{"compound": "p(2×2) asymmetric-dimer reconstruction of clean Ge(100)", "system": "surface Ge atom (bonded to 3 Ge, and to O of the adsorbate; 0.7 Å below the adsorbate-free surface's top heavy atom) beside intact adsorbed H2O, 0.78 nm⁻² coverage", "method": "r2SCAN on r2SCAN+rVV10 geometries", "Bader charge of Ge (ground state) [e]": 0.23, "Bader charge of Ge (with the core hole, counting its charge) [e]": 0.02}